{"compound": "VPt₂SSe₅", "space_group": "Cm", "method": "r²SCAN+D3(BJ)", "mean spacing of the layers [Å]": 5.667}